Computed values

Within HSE06 on r2SCAN geometries, an O atom (bonded to 1 In, 1 Ga and 1 Zn at 1.92 to 2.16 Å) in amorphous 3:1:1 indium-gallium-zinc oxide (quenched, defect-free, sample ID 2) (remark: such values missed their lab check; a learned potential made the glass) is found to have a nuclear quadrupole coupling constant C_Q of ¹⁷O of 4.06 MHz.
Within CCSD(T)//ωB97X-D3(BJ), the gas-phase ion-pair formation e⁻ + GaMe2(OH) → GaMe(OH)⁺ + CH3⁻ + e⁻ (remark: not checked against measurements) is found to have a 0 K thermochemical limit for the reaction of 9.90 eV.